interfacial Ni at coincident Ru(0001)/3C-SiC(111) (Si-terminated), one impurity atom per 0.76 nm², near-coincidence match of 4:3 surface cells, in-plane rotation 30°, misfit accommodated by straining SiC 1.4% and 1.4%
functional: DFT-PBEsol
remark: the same calculation in r2SCAN missed its lab check; an idealized interface, with no sites tried inside the SiC
Rice-Wang strengthening energy per solute atom (positive = strengthening, negative = embrittling), solute remaining on the Ru surface: 0.13 eV

CH4 on hydroxylated α-Al2O3(1-102) (4.1 terminal OH, 4.1 bridging OH per nm²), molecularly adsorbed at 0.82 per nm²
functional: r2SCAN+rVV10
remark: not checked against measurements
adsorption energy E_ads (negative = exothermic): -0.22 eV

a Si vacancy near the interface of Al2O3 on 4H-SiC(0001), 5.9 Å into the 4H-SiC from interface 1, the Si face, (0001), of 4H-SiC against Al2O3, at a site bonded to 4 C
functional: HISS
remark: one site in one model; the defect moves or rebonds away from this site; the same calculation in HSE06 missed its lab check
(+2/+1) charge transition level above the VBM of 4H-SiC: 1.56 eV
(+1/0) charge transition level above the VBM of 4H-SiC: 2.33 eV
(0/-1) charge transition level above the VBM of 4H-SiC: 1.98 eV

elemental silicon, manganese–gallium defect pair (Mn_i–Ga_Si), charge 0, spin 2, about Cs symmetry, nucleus: Si with 4 Si at 2.36 to 2.42 Å and 1 Mn at 2.74 Å, 2.74 Å from the atom with the most spin
functional: PBEsol on HSE06 geometries
net spin within the atom's Voronoi cell: 0.040 electrons